Crystal  Space group  Theory  Result
RuMoW2  Fm-3m  HSE06  elastic stiffness c44 134.8 GPa; Poisson's ratio (Hill) 0.335; isotropic aggregate VP 5.559 km s⁻¹; transverse acoustic velocity vT in polycrystalline form 2.768 km s⁻¹; Debye temperature from elastic wave velocities 373.9 K
HgPb3STe3  R3m  PBEsol  lowest optical phonon frequency at Γ (imaginary shown as negative) 37.57 cm-1